First-principles data

PET-MAD-S 1.6 (machine-learned potential) predicts that MoV2C2 (R-3m) has an arithmetic mean of the Voigt and Reuss shear moduli of 159.4 GPa, an aggregate Young's modulus Y (VRH) of 392.9 GPa, an elastic stiffness c11 of 490.4 GPa, an elastic stiffness c12 of 100.4 GPa, an elastic stiffness c13 of 133.3 GPa and an elastic stiffness c33 of 487.7 GPa.